{"formula": "SiH2(NHtBu)2 adsorbed on a free monolayer of h-BN", "case": "molecular adsorbate, areal density 0.74 nm⁻²", "xc": "r2SCAN+rVV10", "shortest non-bonded adsorbate H to surface B distance [Å]": 2.67, "largest Si-N bond length change upon adsorption [Å]": -0.011}